Calculated properties

| crystal | method | ΔE$_{v}$ (Al$_{5}$C$_{3}$N relative to ZrSiO$_{4}$) [eV] | ΔE$_{c}$ (Al$_{5}$C$_{3}$N relative to ZrSiO$_{4}$) [eV] |
|---|---|---|---|
| hexagonal Al$_{5}$C$_{3}$N(0001) on zircon-type ZrSiO$_{4}$(100) | r²SCAN+rVV10 with HSE06 band edges | 4.20 | 0.01 |